First-principles data

Task: estimate the rSCAN result for triclinic Bi₄YIn₃O₁₂ (space group P1, No. 1) (remark: doubtful: it includes the strain energy of another functional's geometry).
Answer: mixing energy relative to BiInO₃ and BiYO₃ in the Pna21 structure 3.409 meV/atom